When an O atom (bonded to C, and to Mg of the surface; one of 2 alike) of intact adsorbed CoCp(CO)2 on clean MgO(100) surface (surface concentration Γ = 0.71 nm⁻²) is calculated with r2SCAN ΔSCF on r2SCAN+rVV10 geometries (remark: not checked against measurements; less sure, as electrons probably drifted into a level that the hole pulls down), the core-level O 1s binding-energy shift (relative to O bonded to C in gaseous CoCp(CO)2) is -0.33 eV and the final-state (screening) part of the O 1s shift (relative to O bonded to C in gaseous CoCp(CO)2) is -0.95 eV.
When an O atom (bonded to 2 Si at 1.60 to 1.61 Å with an angle of 134°; 6.0 Å into the amorphous SiO2 from the interface) in a stack of a-SiO2/(001) β-Ga2O3 heterostructure is calculated with PBEsol ΔSCF on HSE06 geometries (remark: atoms' shifts narrowly missed their lab check; one small model of the interface; includes this model's interface dipole), the O 1s binding energy shift with respect to the average peak position within the β-Ga2O3 is 0.73 eV, the initial-state part of the O 1s shift (relative to the mean line inside the β-Ga2O3) is -0.83 eV and the final-state (screening) part of the O 1s shift (relative to the mean line inside the β-Ga2O3) is 1.56 eV.
We ran LAK ΔSCF on r2SCAN geometries on an O atom (of a hydroxyl; neighbours Zn at 2.10 Å (which has 4 O), In at 2.24 Å (6 O), In at 2.30 Å (6 O); H at 0.984 Å; 0.98 Å from the defect) at interstitial H (charge +1; as a hydroxyl; nearest metals Zn at 2.4 Å, Zn at 2.4 Å, In at 2.5 Å, In at 2.6 Å and In at 2.7 Å) in amorphous oxide with a metal composition of In:Ga:Zn = 2:1:3 (remark: a learned potential made the glass; without the cell's charged background, about 0.2 eV higher per unit of positive charge) and found that its O 1s XPS binding energy shift vs. the mean over O atoms in the defect-free film is 1.60 eV.
We ran r2SCAN ΔSCF on HSE06 geometries on an O atom (bonded to 1 H at 0.99 Å, 1 Al at 1.79 Å and 1 Ga at 2.04 Å; bonded to the added H; 0.8 Å into the amorphous InGa3Zn2O8 from the interface) at interstitial H (charge +1; 1.6 Å into the amorphous InGa3Zn2O8 from the interface) in a stack of bilayer of a-Al2O3 on top of a-InGa3Zn2O8 (remark: atoms' shifts narrowly missed their lab check; one small model of the interface) and found that its EB − ⟨EB⟩ for O 1s (average taken inside the amorphous InGa3Zn2O8 without the defect) is 1.45 eV.
We ran HSE06 ΔSCF on r2SCAN geometries on an O atom (of a hydroxyl; neighbours Zn at 2.07 Å (which has 4 O), Zn at 2.09 Å (4 O), Zn at 2.20 Å (4 O); H at 0.976 Å; 0.98 Å from the defect) at interstitial H (charge -1; as a hydroxyl; nearest metals Zn at 2.5 Å, Zn at 2.6 Å, Zn at 2.6 Å, In at 2.7 Å and In at 2.7 Å) in amorphous In-Zn oxide (In:Zn = 1:2) (remark: a learned potential made the glass; it may ionize in a larger cell; metals trap two of the electrons, and in HSE06 such forms are almost never as stable as charge +1; includes a lasting rearrangement of the glass; without the cell's charged background, about 0.2 eV higher per unit of positive charge) and found that its O 1s XPS binding energy shift vs. the mean over O atoms in the defect-free film is 1.42 eV.
When an O atom (of a hydroxyl; neighbours Zn at 2.25 Å (which has 4 O), In at 2.25 Å (4 O), In at 2.40 Å (6 O); H at 0.973 Å; 0.97 Å from the defect) at interstitial H (charge -1; as a hydroxyl; nearest metals Zn at 2.5 Å, Zn at 2.7 Å, In at 2.8 Å, In at 2.8 Å and In at 2.9 Å) in a-InZnO (In:Zn = 5:1) is calculated with HSE06 ΔSCF on r2SCAN geometries (remark: a learned potential made the glass; it may ionize in a larger cell; metals trap two of the electrons, and in HSE06 such forms are almost never as stable as charge +1; without the cell's charged background, about 0.2 eV higher per unit of positive charge), the O 1s XPS binding energy shift vs. the mean over O atoms in the defect-free film is 1.33 eV.
We ran r2SCAN ΔSCF on HSE06 geometries on an O atom (bonded to 1 Al at 1.74 Å and 2 Hf at 2.09 to 2.35 Å; 3.0 Å from the defect's centre; 0.2 Å into the amorphous HfO2 from the interface) at an O vacancy with added H (charge +1; 0.5 Å into the amorphous HfO2 from the interface) in a stack of bilayer of a-HfO2 on top of a-Al2O3 (remark: atoms' shifts narrowly missed their lab check; one small model of the interface; includes a wider rearrangement of the stack; atoms move off their sites) and found that its EB − ⟨EB⟩ for O 1s (average taken inside the amorphous HfO2 without the defect) is -0.10 eV.
We ran LAK ΔSCF on r2SCAN geometries on an O atom (neighbours Zn at 2.00 Å (which has 4 O), Zn at 2.01 Å (4 O), In at 2.14 Å (6 O), In at 2.34 Å (6 O)) in amorphous oxide with a metal composition of In:Ga:Zn = 5:1:6 (quenched, defect-free, sample ID 6) (remark: not checked against measurements; a learned potential made the glass) and found that its O 1s XPS binding energy shift vs. the mean over O atoms in the defect-free film is -0.02 eV.
We ran PBEsol ΔSCF on r2SCAN geometries on Be on Ga's site next to O on N's site in wurtzite GaN [P63mc] (charge 0, atom: O with 3 Ga at 1.95 Å and 1 Be at 2.34 Å, part of the defect) (remark: such values missed their lab check) and found that its O 1s core-level shift with respect to O_N in the +1 charge state is -0.91 eV.
When a S_O center in β-Ga2O3 (charge +4, on the O site with 3 Ga at 1.84 to 1.94 Å, atom: O with 1 S at 1.58 Å and 1 Ga at 1.98 Å, 1.6 Å from the defect) is calculated with PBEsol ΔSCF on r2SCAN geometries (remark: such values missed their lab check; metastable, as the same atoms form a lower defect), the O 1s BE shift referenced to the same crystallographic site in the pristine host is 3.39 eV and the O 1s core-level binding energy shift relative to the average over O sites in the perfect crystal is 3.17 eV.
We ran r2SCAN ΔSCF on an O atom (neighbours Ga at 1.84 Å (which has 4 O), Ga at 1.87 Å (4 O), Ga at 1.97 Å (5 O); 3.14 Å from the defect) at an O vacancy (charge +2; the missing O was bonded to 3 Ga; nearest metals Ga at 1.5 Å, Ga at 2.0 Å, Ga at 2.8 Å, Ga at 3.0 Å and Ga at 3.4 Å) in a-GaZnO (Ga:Zn = 5:1) (remark: not checked against measurements; a learned potential made the glass; without the cell's charged background, about 0.2 eV higher per unit of positive charge) and found that its O 1s XPS binding energy shift vs. the mean over O atoms in the defect-free film is -0.11 eV.
We ran RPBE ΔSCF on r2SCAN+rVV10 geometries on an O atom (bonded to H and C, and to Co of the surface) of intact adsorbed CF3COOH on clean Co(0001) surface (surface concentration Γ = 1.19 nm⁻²) (remark: not checked against measurements) and found that its O 1s CLS with the bare substrate's work function added, vs. gaseous CF3COOH (O site bonded to H and C) is -3.35 eV.